Simulation summary

According to DFT (r2SCAN), Hf<sub>2</sub>RuB<sub>2</sub> [P4/mbm] has a C11 of 467 GPa, a C12 of 107 GPa, a C13 of 138 GPa, a C33 of 386 GPa, a C44 of 187 GPa and a C66 of 177 GPa. According to r²SCAN+rVV10, KLaGeSe<sub>4</sub> [P2<sub>1</sub>] has a C46 of 0.0 GPa. At the r²SCAN+U level, CuCr<sub>2</sub>O<sub>5</sub> [C2/c] shows a C11 of 410 GPa, a C12 of 131 GPa, a C13 of 117 GPa, a C22 of 288 GPa, a C23 of 107 GPa and a C33 of 245 GPa. At the DFT (r2SCAN) level, AgGa<sub>5</sub> [Cmmm] (remark: elastically unstable) shows a C44 of -13.7 GPa, a C55 of -0.3 GPa and a C66 of -1.2 GPa. At the DFT (r2SCAN) level, TiNb<sub>2</sub>Si<sub>2</sub> [P4/mbm] shows a C11 of 370 GPa, a C12 of 101 GPa, a C13 of 115 GPa, a C33 of 325 GPa, a C44 of 149 GPa and a C66 of 129 GPa. At the DFT (r2SCAN) level, NbV<sub>3</sub>Mo [C2/m] shows a C11 of 209 GPa, a C12 of 140 GPa, a C13 of 167 GPa, a C22 of 201 GPa, a C23 of 142 GPa and a C33 of 202 GPa. According to DFT (r2SCAN), NiRu<sub>2</sub>Al<sub>3</sub> [Cmmm] has a C44 of 135 GPa, a C55 of 139 GPa and a C66 of 124 GPa. According to DFT (r2SCAN), La<sub>6</sub>RhZn<sub>5</sub> [Immm] has a C11 of 88.0 GPa, a C12 of 41.2 GPa, a C13 of 32.8 GPa, a C22 of 79.4 GPa, a C23 of 42.3 GPa and a C33 of 91.5 GPa. According to DFT (r2SCAN), Ag<sub>2</sub>AuGe [F-43m] (remark: elastically unstable) has a C11 of 104 GPa, a C12 of 106 GPa and a C44 of 27.8 GPa. According to DFT (r2SCAN), SrCaZn3 [Cmcm] has a C44 of 12.8 GPa, a C55 of 22.7 GPa and a C66 of 19.2 GPa. At the DFT (r2SCAN) level, La<sub>2</sub>(SO<sub>4</sub>)<sub>3</sub> [C2/c] shows a C11 of 119 GPa, a C12 of 40.0 GPa, a C13 of 15.5 GPa, a C22 of 121 GPa, a C23 of 35.7 GPa and a C33 of 79.4 GPa. At the r²SCAN+U level, LiMoP2O7 [P21] shows a C46 of -16.2 GPa. At the DFT (r2SCAN) level, Zr<sub>4</sub>Ni<sub>2</sub>In<sub>5</sub> [P2/m] shows a C46 of 2.1 GPa. According to DFT (r2SCAN), Sc4GaTeSe2 [P2/m] has a C44 of 56.8 GPa, a C55 of 54.6 GPa, a C66 of 47.3 GPa, a C15 of -12.1 GPa, a C25 of 16.6 GPa and a C35 of 5.1 GPa. At the DFT (r2SCAN) level, Y<sub>4</sub>AuSe<sub>2</sub>S [P2/m] shows a C44 of 54.6 GPa, a C55 of 53.2 GPa, a C66 of 38.0 GPa, a C15 of -15.7 GPa, a C25 of 23.9 GPa and a C35 of -2.5 GPa. According to DFT (r2SCAN), WNiPt<sub>3</sub> [C2/c] has a C44 of 89.6 GPa, a C55 of 113 GPa, a C66 of 119 GPa, a C15 of 33.7 GPa, a C25 of -49.0 GPa and a C35 of 4.2 GPa. At the r²SCAN+rVV10 level, Ge<sub>2</sub>SeS<sub>3</sub> [Cm] shows a C46 of 2.2 GPa. According to DFT (r2SCAN), SrAg<sub>2</sub>Zn<sub>4</sub> [I4/mmm] has a C11 of 121 GPa, a C12 of 51.4 GPa, a C13 of 35.1 GPa, a C33 of 154 GPa, a C44 of 17.6 GPa and a C66 of 30.1 GPa. According to DFT (r2SCAN), Sr<sub>2</sub>La<sub>2</sub>MgRuO<sub>8</sub> [P-1] has a C45 of -2.5 GPa, a C46 of 0.1 GPa and a C56 of 0.4 GPa. At the r²SCAN+rVV10 level, Ba<sub>2</sub>YInSe<sub>5</sub> [Cmc2<sub>1</sub>] shows a C11 of 89.2 GPa, a C12 of 23.4 GPa, a C13 of 32.1 GPa, a C22 of 54.6 GPa, a C23 of 28.0 GPa and a C33 of 61.0 GPa. According to DFT (r2SCAN), LaBi3V4O16 [C222] has a C44 of 77.3 GPa, a C55 of 36.2 GPa and a C66 of 36.2 GPa. According to r²SCAN+rVV10, La<sub>3</sub>CI<sub>5</sub> [P-1] has a C24 of 0.4 GPa, a C25 of -1.8 GPa, a C26 of -5.3 GPa, a C34 of -6.5 GPa, a C35 of -4.1 GPa and a C36 of 1.5 GPa. At the DFT (r2SCAN) level, Mg<sub>5</sub>Ag<sub>5</sub>Zn<sub>2</sub> [R-3m] shows a C11 of 122 GPa, a C12 of 59.4 GPa, a C13 of 34.4 GPa, a C33 of 133 GPa, a C44 of 17.4 GPa and a C14 of 9.3 GPa. At the r²SCAN+rVV10 level, Y<sub>2</sub>Ag<sub>2</sub>Te<sub>3</sub>Se [Cm] shows a C46 of -2.5 GPa. At the DFT (r2SCAN) level, Co<sub>5</sub>Zn [C2/m] shows a C44 of 65.9 GPa, a C55 of 120 GPa, a C66 of 140 GPa, a C15 of -55.8 GPa, a C25 of 22.4 GPa and a C35 of 35.6 GPa. According to DFT (r2SCAN), CrThS<sub>3</sub> [Pnma] has a C11 of 119 GPa, a C12 of 73.1 GPa, a C13 of 52.0 GPa, a C22 of 155 GPa, a C23 of 55.9 GPa and a C33 of 100 GPa. According to r²SCAN+rVV10, C<sub>26</sub>H<sub>28</sub>CdN<sub>4</sub>O<sub>8</sub> [P-1] has a C45 of -3.4 GPa, a C46 of -0.9 GPa and a C56 of -0.7 GPa. According to DFT (r2SCAN), ZrPd<sub>2</sub>Zn [Pmmn] has a C11 of 251 GPa, a C12 of 91.1 GPa, a C13 of 129 GPa, a C22 of 250 GPa, a C23 of 121 GPa and a C33 of 243 GPa. At the DFT (r2SCAN) level, Sr<sub>4</sub>Ir [Fdd2] shows a C44 of 11.2 GPa, a C55 of 8.1 GPa and a C66 of 8.9 GPa. According to DFT (r2SCAN), CaFeNiSi<sub>2</sub> [I-4m2] has a C11 of 184 GPa, a C12 of 37.2 GPa, a C13 of 68.8 GPa, a C33 of 155 GPa, a C44 of 73.0 GPa and a C66 of 52.2 GPa. At the r²SCAN+rVV10 level, C8H20N6O4S2 [P-1] shows a C11 of 30.9 GPa, a C12 of 13.8 GPa, a C13 of 8.1 GPa, a C22 of 43.0 GPa, a C23 of 14.7 GPa and a C33 of 30.9 GPa. At the r²SCAN+rVV10 level, CH<sub>3</sub>Cl [Cmc2<sub>1</sub>] shows a C44 of 9.7 GPa, a C55 of 8.3 GPa and a C66 of 3.8 GPa.